Calculated properties

tetragonal PbTiO3 in P4mm, Cr on Pb's site; HSE06 (remark: a further charge may be stable; this method missed its lab check); highest thermodynamically stable charge state: 3 e; minimum stable charge state: 0.00 e
4H-SiC in P63mc, K on C's site, on the 2b site with 4 Si neighbours at a mean 1.88 Å; r2SCAN with HSE06 band edges (remark: a lower state may be missing); highest thermodynamically stable charge state: 5 e
AlSb in F-43m, zinc interstitial (Zn<sub>i</sub>); HSE06 (remark: a charge may not be stable; a lower state may be missing; this method missed its lab check); highest thermodynamically stable charge state: 2 e
γ-InSe in R3m, interstitial Ta; HSE06 (remark: a lower state may be missing; a charge may not be stable; a further charge may be stable; this method missed its lab check); highest thermodynamically stable charge state: 3 e
cubic Y<sub>2</sub>O<sub>3</sub>, carbon-for-yttrium substitution (C<sub>Y</sub>), Wyckoff position 24d, coordinated by 6 O at an average distance of 2.28 Å; HSE06 (remark: this method missed its lab check); highest thermodynamically stable charge state: 1 e
zinc-blende InAs, magnesium interstitial (Mg<sub>i</sub>); r2SCAN+rVV10 with HSE06 band edges (remark: a further charge may be stable; a lower state may be missing; this method missed its lab check); highest thermodynamically stable charge state: 2 e; minimum stable charge state: 0.00 e
hawleyite (CdS), phosphorus-for-sulfur substitution (P<sub>S</sub>); HSE06 (remark: not checked against measurements); highest thermodynamically stable charge state: 2 e; minimum stable charge state: -1 e
orthorhombic PbZrO<sub>3</sub>, calcium-for-zirconium substitution (Ca<sub>Zr</sub>); HSE06 (remark: a further charge may be stable); highest thermodynamically stable charge state: 0.00 e; minimum stable charge state: -2 e
beta-Si<sub>3</sub>N<sub>4</sub>, zinc-for-silicon substitution (Zn<sub>Si</sub>); HSE06; highest thermodynamically stable charge state: 0.00 e; minimum stable charge state: -2 e
alpha-GeTe, iodine-for-tellurium substitution (I<sub>Te</sub>); DD-RSH-CAM (remark: a further charge may be stable; this method missed its lab check); highest thermodynamically stable charge state: 1 e; minimum stable charge state: 0.00 e
CuAu-ordered Ga<sub>0.5</sub>Al<sub>0.5</sub>As, phosphorus-for-gallium substitution (P<sub>Ga</sub>), chemically ordered alloy; r2SCAN with HSE06 band edges; highest thermodynamically stable charge state: 2 e; minimum stable charge state: -1 e
B1 MgO, zinc-for-magnesium substitution (Zn<sub>Mg</sub>); DD-RSH-CAM; highest thermodynamically stable charge state: 1 e; minimum stable charge state: 0.00 e
β-MoSi<sub>2</sub> in P6<sub>2</sub>22, boron interstitial (B<sub>i</sub>); DD-RSH-CAM (remark: a lower state may be missing; a charge may not be stable; this method missed its lab check); highest thermodynamically stable charge state: 3 e
ceria (CeO<sub>2</sub>), scandium-for-cerium substitution (Sc<sub>Ce</sub>); r2SCAN with HSE06 band edges (remark: a further charge may be stable; this method missed its lab check); highest thermodynamically stable charge state: 2 e; minimum stable charge state: -1 e
HfSiO4 in I41/amd, interstitial Mo; DD-RSH-CAM (remark: a lower state may be missing; this method missed its lab check); highest thermodynamically stable charge state: 6 e; minimum stable charge state: -4 e
zinc-blende Ge<sub>0.5</sub>Si<sub>0.5</sub>, antimony-for-germanium substitution (Sb<sub>Ge</sub>); HSE06 (remark: a further charge may be stable; this method missed its lab check); highest thermodynamically stable charge state: 1 e; minimum stable charge state: 0.00 e
ferroelectric LiTaO3 in R3c, interstitial N; DD-RSH-CAM (remark: a lower state may be missing; a further charge may be stable; this method missed its lab check); highest thermodynamically stable charge state: 3 e; minimum stable charge state: -3 e
cristobalite-like GeSe2 in I-42d, Br on Se's site; HSE06 (remark: a further charge may be stable; this method missed its lab check); highest thermodynamically stable charge state: 1 e; minimum stable charge state: -1 e
alpha-MoTe<sub>2</sub>, antimony-for-tellurium substitution (Sb<sub>Te</sub>); r2SCAN+rVV10 with HSE06 band edges (remark: a further charge may be stable; this method missed its lab check); highest thermodynamically stable charge state: 0.00 e; minimum stable charge state: -1 e
polar orthorhombic HfO<sub>2</sub> in Pca2<sub>1</sub>, nitrogen-for-oxygen substitution (N<sub>O</sub>), at the 4a Wyckoff position with 3 Hf + 1 O neighbours, average distance 2.21 Å; DD-RSH-CAM (remark: a further charge may be stable; the carriers may be the host's own; a charge may not be stable; this method missed its lab check); highest thermodynamically stable charge state: 5 e
wurtzite CdSe, hydrogen-for-selenium substitution (H<sub>Se</sub>); HSE06 (remark: this method missed its lab check); highest thermodynamically stable charge state: 1 e; minimum stable charge state: 0.00 e
diamond cubic Si in Fd-3m, iron interstitial (Fe<sub>i</sub>); r2SCAN with HSE06 band edges (remark: a lower state may be missing; a further charge may be stable); highest thermodynamically stable charge state: 1 e; minimum stable charge state: 0.00 e
wurtzite AlN, vanadium-for-aluminum substitution; DD-RSH-CAM (remark: this method missed its lab check); highest thermodynamically stable charge state: 2 e; minimum stable charge state: -1 e
Al<sub>7</sub>BN<sub>8</sub> in Cm, carbon-for-nitrogen substitution (C<sub>N</sub>), ordered alloy, 2a site coordinated by 1 B and 3 Al at an average distance of 1.83 Å; DD-RSH-CAM (remark: a further charge may be stable; this method missed its lab check); highest thermodynamically stable charge state: 3 e; minimum stable charge state: -1 e